First-principles data

RPBE ΔSCF on r2SCAN+rVV10 geometries gives a Ru atom (in C8H10O2Ru; bonded to 6 C, and to 2 W of the surface) of the adsorbed product of the step Ru(dmbd)(CO)3 → Ru(dmbd)(CO)2* + CO* (dmbd = 2,3-dimethylbutadiene) on clean W(110) (coverage 0.88 per nm²) (remark: not checked against measurements; the product may have lower forms; less sure for a transition metal in a compound) a core-level Ru 3d5/2 binding-energy shift (relative to Ru bonded to 7 C in gaseous Ru(dmbd)(CO)3, after adding the adsorbate-free surface's work function) of -2.24 eV.
PBEsol ΔSCF on r2SCAN+rVV10 geometries gives a Ru atom (bonded to 4 O, and to As of the surface) of intact adsorbed RuO4 on bare In0.5Ga0.5As(110) (coverage 0.69 per nm²) (remark: not checked against measurements; the alloy is an ordered stand-in; a bond of the surface opens; less sure, as electrons probably drifted into a level that the hole pulls down; less sure for a transition metal in a compound) a Ru 3d5/2 CLS relative to Ru coordinated to 4 O in an isolated RuO4 molecule of -6.88 eV.